Calculated properties

Q: What does HSE06 give for the (110) face of tetragonal Sc$_5$Ag$_4$Zn (P4/mmm, #123) (4.8-Å-thick slab)?
A: The theoretical band gap is 0.00 eV.